Calculated properties

amorphous InGaZnO4 of low density (4.75 g/cm³), Zn atom (bonded to 3 O at 1.82 to 2.02 Å), defect-free, quenched sample 8 by LAK on r2SCAN geometries (remark: such values missed their lab check; a learned potential made the glass) => ⁶⁷Zn C_Q 54.5 MHz
amorphous In-Ga-Zn oxide (In:Ga:Zn = 4:2:3), Zn atom (bonded to 5 O; 3.22 Å from the defect) at interstitial H (charge +1; as a hydroxyl; nearest metals Ga at 2.3 Å, Zn at 2.4 Å, Ga at 2.8 Å, In at 3.1 Å and Zn at 3.2 Å) by HSE06 on r2SCAN geometries (remark: such values missed their lab check; a learned potential made the glass) => ⁶⁷Zn C_Q -17.8 MHz
amorphous InZnO_x (In/Zn = 1/3), Zn atom (bonded to 4 O; 3.86 Å from the defect) at interstitial H (charge -1; as a hydroxyl; nearest metals Zn at 2.4 Å, Zn at 2.5 Å, Zn at 2.6 Å, Zn at 2.6 Å and Zn at 2.7 Å) by LAK on r2SCAN geometries (remark: such values missed their lab check; a learned potential made the glass; it may ionize in a larger cell; metals trap two of the electrons, and in HSE06 such forms are almost never as stable as charge +1) => ⁶⁷Zn C_Q 26.9 MHz